## ScAl2N3 (space group #38)
DFT-HSE06 results
density: 3.549 g/cm³
mean distance to the nearest neighbour: 1.956 Å
lattice constant a: 4.298 Å
lattice constant b: 3.408 Å
lattice constant c: 18.01 Å
mean distance from the Sc site to its 5 nearest neighbours: 2.084 Å

## ZrTa3Al2 (space group #42)
DFT-r2SCAN results
density: 10.64 g/cm³
mean distance to the nearest neighbour: 2.699 Å
lattice constant a: 5.179 Å
lattice constant b: 9.186 Å
lattice constant c: 9.030 Å
mean distance from the Al site to its 10 nearest neighbours: 2.725 Å

## MoAlGe (space group #107)
DFT-r2SCAN results
density: 7.208 g/cm³
mean distance to the nearest neighbour: 2.679 Å
lattice constant a: 3.264 Å
lattice constant c: 8.458 Å
mean distance from the Mo site to its 14 nearest neighbours: 2.877 Å

## Cu2ZnTiS4 (space group #82)
DFT-HSE06 results
density: 3.976 g/cm³
mean distance to the nearest neighbour: 2.300 Å
lattice constant a: 5.371 Å
lattice constant c: 10.67 Å
mean distance from the Ti site to its 4 nearest neighbours: 2.279 Å

## TiV2CN2 (space group #139)
DFT-PBEsol results
density: 5.918 g/cm³
mean distance to the nearest neighbour: 2.039 Å
lattice constant a: 2.939 Å
lattice constant c: 12.33 Å
mean distance from the Ti site to its 6 nearest neighbours: 2.081 Å

## ordered Zn0.5Cd0.5Te (space group #160)
DFT-r2SCAN results
density: 5.648 g/cm³
mean distance to the nearest neighbour: 2.699 Å
lattice constant a: 4.471 Å
lattice constant c: 22.06 Å
mean distance from the Zn site to its 4 nearest neighbours: 2.689 Å

## MgAg2Cd (space group P4/mmm)
DFT-r2SCAN results
density: 7.962 g/cm³
mean distance to the nearest neighbour: 2.882 Å
lattice constant a: 4.603 Å
lattice constant c: 3.469 Å
mean distance from the Cd site to its 12 nearest neighbours: 3.006 Å

## Ta2TiO6 (space group Cm)
DFT-r2SCAN results
density: 8.153 g/cm³
mean distance to the nearest neighbour: 1.968 Å
lattice constant a: 9.047 Å
lattice constant b: 6.785 Å
lattice constant c: 7.414 Å
β of the conventional cell: 115.1 °